Sc10MnRu (P-1)
functional: PBEsol
remark: doubtful: the average over energy may be far from the value at the Fermi level itself, and can even change the other way
density of states within about 0.4 eV of the Fermi level: 1.353 states/eV per atom

cubic BiTh (Pm-3m)
functional: PBEsol
density of states within about 0.4 eV of the Fermi level: 0.982 states/eV per atom
energy relative to the R-3m order: -304.5 meV/atom

orthorhombic AgMnS4Ti (Imma), biaxial ε∥ = +3%, (001) plane
functional: r2SCAN
density of states within about 0.4 eV of the Fermi level: 0.318 states/eV per atom
largest spin moment on one atom: 3.814 μB
energy relative to the unstrained cell: 4.415 meV/atom
mean in-plane stress, positive in tension: 0.478 GPa

V4GaS8 (F-43m), -0.75% biaxial strain in the (001) plane
functional: PBEsol
density of states within about 0.4 eV of the Fermi level: 0.635 states/eV per atom
energy relative to the unstrained cell: 1.014 meV/atom
mean in-plane stress, positive in tension: -1.235 GPa